r²SCAN predicts that LaMn4P12 (Im-3) has a mass density of 4.78 g/cm³.
r²SCAN predicts that HfN (P63/mmc) has an elastic stiffness C11 of 542 GPa, an elastic stiffness C12 of 138 GPa, an elastic stiffness C13 of 153 GPa, an elastic stiffness C33 of 498 GPa and an elastic stiffness C44 of 186 GPa.